Computed values

Q: What does binary-encounter-Bethe (BEB) theory on G0W0 levels//ωB97X-D3(BJ) give for gaseous GeMe3(NSi2H6) (name: (disilylamino)trimethylgermane) (remark: not checked against measurements)?
A: The electron-impact ionisation rate coefficient for Maxwellian electrons at kT = 2 eV is 5.3e-16 m³/s, the electron-impact ionisation rate coefficient for Maxwellian electrons at kT = 3 eV is 4.7e-15 m³/s, the electron-impact ionisation rate coefficient for Maxwellian electrons at kT = 5 eV is 3.3e-14 m³/s and the electron-impact ionisation rate coefficient for Maxwellian electrons at kT = 10 eV is 1.7e-13 m³/s.

Q: What does binary-encounter-Bethe (BEB) theory on G0W0 levels//ωB97X-D3(BJ) give for gaseous [MgBr2]2 (name: magnesium dibromide dimer) (remark: not checked against measurements)?
A: The electron-impact ionisation rate coefficient for Maxwellian electrons at kT = 2 eV is 6.8e-16 m³/s, the electron-impact ionisation rate coefficient for Maxwellian electrons at kT = 3 eV is 5.8e-15 m³/s, the electron-impact ionisation rate coefficient for Maxwellian electrons at kT = 5 eV is 3.7e-14 m³/s and the electron-impact ionisation rate coefficient for Maxwellian electrons at kT = 10 eV is 1.8e-13 m³/s.

Task: estimate the binary-encounter-Bethe (BEB) theory on G0W0 levels//ωB97X-D3(BJ) result for gaseous SiFClI2 (name: chlorofluorodiiodosilane) (remark: not checked against measurements).
Answer: electron-impact ionisation rate coefficient for Maxwellian electrons at kT = 2 eV 5.6e-16 m³/s, electron-impact ionisation rate coefficient for Maxwellian electrons at kT = 3 eV 4.6e-15 m³/s, electron-impact ionisation rate coefficient for Maxwellian electrons at kT = 5 eV 2.8e-14 m³/s and electron-impact ionisation rate coefficient for Maxwellian electrons at kT = 10 eV 1.4e-13 m³/s

Q: What does binary-encounter-Bethe (BEB) theory on G0W0 levels//ωB97X-D3(BJ) give for gaseous Pt(C2H4)(CO)2 (name: dicarbonyl(ethylene)platinum) (remark: not checked against measurements)?
A: The electron-impact ionisation rate coefficient for Maxwellian electrons at kT = 2 eV is 6.4e-16 m³/s, the electron-impact ionisation rate coefficient for Maxwellian electrons at kT = 3 eV is 4.5e-15 m³/s, the electron-impact ionisation rate coefficient for Maxwellian electrons at kT = 5 eV is 2.7e-14 m³/s and the electron-impact ionisation rate coefficient for Maxwellian electrons at kT = 10 eV is 1.3e-13 m³/s.

Task: estimate the binary-encounter-Bethe (BEB) theory on G0W0 levels//ωB97X-D3(BJ) result for gaseous Si(NEt2)(OMe)3 (name: (diethylamino)trimethoxysilane) (remark: not checked against measurements).
Answer: electron-impact ionisation rate coefficient for Maxwellian electrons at kT = 2 eV 6.1e-16 m³/s, electron-impact ionisation rate coefficient for Maxwellian electrons at kT = 3 eV 5.2e-15 m³/s, electron-impact ionisation rate coefficient for Maxwellian electrons at kT = 5 eV 3.6e-14 m³/s and electron-impact ionisation rate coefficient for Maxwellian electrons at kT = 10 eV 2e-13 m³/s

Task: estimate the binary-encounter-Bethe (BEB) theory on G0W0 levels//ωB97X-D3(BJ) result for gaseous VCl3(NCO) (name: trichloro(isocyanato)vanadium) (remark: not checked against measurements).
Answer: electron-impact ionisation rate coefficient for Maxwellian electrons at kT = 2 eV 2.5e-16 m³/s, electron-impact ionisation rate coefficient for Maxwellian electrons at kT = 3 eV 2.6e-15 m³/s, electron-impact ionisation rate coefficient for Maxwellian electrons at kT = 5 eV 2e-14 m³/s and electron-impact ionisation rate coefficient for Maxwellian electrons at kT = 10 eV 1.1e-13 m³/s

Q: What does binary-encounter-Bethe (BEB) theory on G0W0 levels//ωB97X-D3(BJ) give for gaseous MgCl(NMe2) (name: chloro(dimethylamido)magnesium) (remark: not checked against measurements)?
A: The electron-impact ionisation rate coefficient for Maxwellian electrons at kT = 2 eV is 5.8e-16 m³/s, the electron-impact ionisation rate coefficient for Maxwellian electrons at kT = 3 eV is 4e-15 m³/s, the electron-impact ionisation rate coefficient for Maxwellian electrons at kT = 5 eV is 2.4e-14 m³/s and the electron-impact ionisation rate coefficient for Maxwellian electrons at kT = 10 eV is 1.1e-13 m³/s.

Q: What does binary-encounter-Bethe (BEB) theory on G0W0 levels//ωB97X-D3(BJ) give for gaseous RuF2(OH) (name: difluoro(hydroxo)ruthenium) (remark: not checked against measurements)?
A: The electron-impact ionisation rate coefficient for Maxwellian electrons at kT = 2 eV is 1.2e-16 m³/s, the electron-impact ionisation rate coefficient for Maxwellian electrons at kT = 3 eV is 1.2e-15 m³/s, the electron-impact ionisation rate coefficient for Maxwellian electrons at kT = 5 eV is 9.4e-15 m³/s and the electron-impact ionisation rate coefficient for Maxwellian electrons at kT = 10 eV is 5.5e-14 m³/s.

Q: What does binary-encounter-Bethe (BEB) theory on Hartree-Fock orbitals with an ωB97M-V threshold give for gaseous V(iPr)Cl3 (name: trichloro(isopropyl)vanadium) (remark: not checked against measurements; its ionization threshold is unsure)?
A: The electron-impact ionisation rate coefficient for Maxwellian electrons at kT = 2 eV is 3.1e-16 m³/s, the electron-impact ionisation rate coefficient for Maxwellian electrons at kT = 3 eV is 2.9e-15 m³/s, the electron-impact ionisation rate coefficient for Maxwellian electrons at kT = 5 eV is 2.2e-14 m³/s and the electron-impact ionisation rate coefficient for Maxwellian electrons at kT = 10 eV is 1.2e-13 m³/s.

Q: What does binary-encounter-Bethe (BEB) theory on G0W0 levels//ωB97X-D3(BJ) give for gaseous TaS2 (name: tantalum disulfide) (remark: not checked against measurements)?
A: The electron-impact ionisation rate coefficient for Maxwellian electrons at kT = 2 eV is 9.7e-16 m³/s, the electron-impact ionisation rate coefficient for Maxwellian electrons at kT = 3 eV is 6.4e-15 m³/s, the electron-impact ionisation rate coefficient for Maxwellian electrons at kT = 5 eV is 3.3e-14 m³/s and the electron-impact ionisation rate coefficient for Maxwellian electrons at kT = 10 eV is 1.4e-13 m³/s.

Q: What does binary-encounter-Bethe (BEB) theory on G0W0 levels//ωB97X-D3(BJ) give for gaseous AsN (name: arsenic mononitride) (remark: not checked against measurements)?
A: The electron-impact ionisation rate coefficient for Maxwellian electrons at kT = 2 eV is 1.4e-16 m³/s, the electron-impact ionisation rate coefficient for Maxwellian electrons at kT = 3 eV is 1.2e-15 m³/s, the electron-impact ionisation rate coefficient for Maxwellian electrons at kT = 5 eV is 8.2e-15 m³/s and the electron-impact ionisation rate coefficient for Maxwellian electrons at kT = 10 eV is 4.1e-14 m³/s.

Q: What does binary-encounter-Bethe (BEB) theory on G0W0 levels//ωB97X-D3(BJ) give for gaseous SnMe3(OH) (name: hydroxotrimethyltin) (remark: not checked against measurements)?
A: The electron-impact ionisation rate coefficient for Maxwellian electrons at kT = 2 eV is 3.2e-16 m³/s, the electron-impact ionisation rate coefficient for Maxwellian electrons at kT = 3 eV is 2.9e-15 m³/s, the electron-impact ionisation rate coefficient for Maxwellian electrons at kT = 5 eV is 2e-14 m³/s and the electron-impact ionisation rate coefficient for Maxwellian electrons at kT = 10 eV is 1.1e-13 m³/s.

Task: estimate the binary-encounter-Bethe (BEB) theory on G0W0 levels//ωB97X-D3(BJ) result for gaseous NF3 (name: nitrogen trifluoride) (remark: not checked against measurements).
Answer: electron-impact ionisation rate coefficient for Maxwellian electrons at kT = 2 eV 1e-17 m³/s, electron-impact ionisation rate coefficient for Maxwellian electrons at kT = 3 eV 1.8e-16 m³/s, electron-impact ionisation rate coefficient for Maxwellian electrons at kT = 5 eV 2.2e-15 m³/s and electron-impact ionisation rate coefficient for Maxwellian electrons at kT = 10 eV 1.9e-14 m³/s

Task: estimate the binary-encounter-Bethe (BEB) theory on G0W0 levels//ωB97X-D3(BJ) result for gaseous SnMe3(CF3) (name: trimethyl(trifluoromethyl)tin) (remark: not checked against measurements).
Answer: electron-impact ionisation rate coefficient for Maxwellian electrons at kT = 2 eV 2.6e-16 m³/s, electron-impact ionisation rate coefficient for Maxwellian electrons at kT = 3 eV 2.5e-15 m³/s, electron-impact ionisation rate coefficient for Maxwellian electrons at kT = 5 eV 1.9e-14 m³/s and electron-impact ionisation rate coefficient for Maxwellian electrons at kT = 10 eV 1.1e-13 m³/s